Simulation summary

Calculations on Sr3Pd2Al9 intermetallic [Immm] with PBEsol yield a formation energy per atom of -0.42 eV atom⁻¹.
With r2SCAN, we obtain for SnGe (tin germanide) [Pmma] a formation energy per atom of 0.07 eV atom⁻¹.
Calculations on Mg2OS [I-42d] with LDA (remark: doubtful: it includes the strain energy of another functional's geometry) yield a formation energy per atom of -2.14 eV atom⁻¹.
Calculations on Ba4Sr4Ca5 intermetallic [I4/m] with PET-OMat-S (machine-learned potential) yield a formation energy per atom of 0.03 eV atom⁻¹.
With MACE-MPA-0 (machine-learned potential), we obtain for Zr2PtGa2 intermetallic [P4/mbm] a formation energy per atom of -0.79 eV atom⁻¹.
With TM, we obtain for Ca2PN3 [Cmce] (remark: doubtful: it includes the strain energy of another functional's geometry) a formation energy per atom of -1.22 eV atom⁻¹.
With PBEsol, we obtain for CaPbSn2O6 (calcium lead tin oxide) [Amm2] a formation energy per atom of -1.82 eV atom⁻¹.
With r2SCAN, we obtain for half-Heusler IrZrAs a formation energy per atom of -1.07 eV atom⁻¹.